First-principles data

When the (100) surface of Ga3N2P [Imm2] (5.1 Å film) is calculated with PBEsol, the electron affinity (EA) is 4.4 eV.

When a neutral hafnium-on-zirconium antisite (site 2 of 2) in ScHfZr6 [P-6m2] (24-atom cell) is calculated with PBEsol, the density of states within about 0.4 eV of the Fermi energy is 0.971 states/eV per atom.

When the (100) face of KAuBr3 [C2/m] (5.4 Å film) is calculated with HISS, the computed direct gap Eg,dir is 1.497 eV.

When a neutral platinum-on-hafnium antisite in MgHfPtPd [F-43m] (32-atom cell) is calculated with r2SCAN, the mean outward NN displacement Δr around the defect is 0.052 Å and the maximum change in position of a host atom is 0.119 Å.

We ran LDA on Pb substituting for As in SrFe2PAs [I4mm] (1 in 5) (remark: doubtful: it includes the strain energy of another functional's geometry) and found that its ΔE_sub is 2.4 eV.

We ran LDA on a zinc substitutional on tungsten in W2B (ditungsten boride) [I4/mcm] (1 in 16) (remark: doubtful: it includes the strain energy of another functional's geometry) and found that its ΔE_sub is 1.4 eV.

We ran PBEsol on Sn2GeSiO8 [Imm2] and found that its lowest Γ-point phonon frequency excluding acoustic modes (imaginary reported as negative) is 125.2 cm-1.

We ran HSE06 on a neutral aluminum-on-antimony antisite (site 2 of 3) in Ga6AlAsSb6 [Imm2] (28-atom cell) and found that its computed widest band gap in the vicinity of the Fermi level is 0.217 eV and its computed occupied-unoccupied gap is 0.000 eV.

We ran LDA on TaTi2SnSe8 [P3m1] and found that its density of states within about 0.4 eV of the Fermi energy is 0.405 states/eV per atom.

We ran PBEsol on the (010) face of InAl2P2As [Cm] (8.0 Å film) and found that its electron affinity (EA) is 4.2 eV.

When TiSnS4 [P21/c] is calculated with HISS (remark: doubtful), the computed band gap is 0.4 eV.

We ran HSE06 on a neutral vacant boron site in Nb3Ru5B2 [P4/mbm] (40-atom cell, from the pure elements) (remark: doubtful: it includes the strain energy of another functional's geometry) and found that its energy of formation is 2.3 eV.

When Au substituting for Pd (site 2 of 3) in Hf4RhPd3 [Pm] (1 in 12) is calculated with r2SCAN, the ΔE_sub is 0.3 eV.

When La2PtSi2 [C2/m] is calculated with r²SCAN+SOC, the density of states within about 0.4 eV of the Fermi energy is 0.564 states/eV per atom.

We ran PBEsol on a (010) film of Nb2C (about 8 Å thick) and found that its a-axis lattice constant is 4.949 Å, its lattice parameter b is 10.87 Å, its ⟨dNN⟩ is 2.112 Å and its distance between the outermost atomic planes is 6.118 Å.

We ran HSE06 on the (11-20) face of Sc3Sb2S [P-3m1] (3.9 Å film) and found that its computed band gap is 0.0 eV.

When Sn3Ge7 [I-4m2] is calculated with PBEsol, the density of states within about 0.4 eV of the Fermi energy is 0.124 states/eV per atom.

When Hf2ZrCN2 [Immm] is calculated with HSE06 (remark: doubtful: it includes the strain energy of another functional's geometry), the E_f is -1.6 eV/atom.

We ran TM on an iodine substitutional on chlorine in K4MnCl6 (potassium hexachloromanganate(II)) [Im-3m] (1 in 18) and found that its total spin moment per cell is 15 Bohr magnetons and its maximum local spin moment is 4.465 Bohr magnetons.

When a neutral H vacancy in Rb2KTeH [P4/mmm] (40-atom cell) is calculated with HSE06, the computed widest band gap in the vicinity of the Fermi level is 1.754 eV, the computed occupied-unoccupied gap is 1.239 eV, the total spin moment per cell is 1 Bohr magnetons and the maximum local spin moment is 0.021 Bohr magnetons.

When Pb substituting for Al in Ta5AlSi2 [Fmmm] (1 in 4) is calculated with r2SCAN, the a-axis lattice constant is 9.376 Å, the lattice parameter b is 9.378 Å, the unit-cell parameter c is 11.95 Å, the mean dopant-site bond length (CN = 10) is 2.880 Å and the ΔV_atom/V_atom is 1.359 %.

We ran HSE06 on Hf2AlGe4 [P-4m2] and found that its density of states within about 0.4 eV of the Fermi energy is 0.224 states/eV per atom.

We ran r2SCAN on a silicon substitutional on arsenic in In2Ga4As3Sb3 [P31m] (1 in 9) and found that its a-axis lattice constant is 7.375 Å, its unit-cell parameter c is 7.020 Å, its mean dopant-site bond length (CN = 4) is 2.488 Å and its ΔV_atom/V_atom is -0.450 %.

When an aluminum substitutional on iron in Fe2Pd5 [P-1] (1 in 8) is calculated with PBEsol, the ΔE_sub is -2.1 eV.

We ran PBEsol on a neutral Se-on-S antisite (site 2 of 5) in Cd2Zn6S5Se3 [P3m1] (48-atom cell, from the pure elements) and found that its energy of formation is 0.3 eV.

We ran TASK on Ga6P5As [P-4m2] and found that its computed widest band gap in the vicinity of the Fermi level is 2.229 eV and its computed occupied-unoccupied gap is 2.229 eV.

We ran r²SCAN+SOC on a neutral Se vacancy (site 2 of 4) in PtSeTe [P3m1] (36-atom cell) and found that its density of states within about 0.4 eV of the Fermi energy is 0.373 states/eV per atom.

When Nb2CuAl3 [P63/mmc] is calculated with PET-OMat-S (machine-learned potential), the VRH shear modulus G is 99.04 GPa, the Hill Young's modulus EH is 241.0 GPa, the C11 is 277.2 GPa, the C12 is 65.05 GPa, the C13 is 76.30 GPa and the C33 is 287.4 GPa.

When Sr2Sn2Se3S [Cm] is calculated with r2SCAN, the electron effective mass is 0.17 m_e.

When Ti6Cu5Al [P4mm] is calculated with r2SCAN, the a-axis lattice constant is 3.038 Å and the unit-cell parameter c is 18.88 Å.

We ran HISS on a nickel substitutional on aluminum in C11b Cr2Al [I4/mmm] (11.1% Ni) and found that its density of states within about 0.4 eV of the Fermi energy is 0.405 states/eV per atom.

We ran LDA on the (010) face of TiSiGe [Fdd2] (8.6 Å film) (remark: doubtful: it includes the strain energy of another functional's geometry) and found that its E_surf is 2.1 J/m2.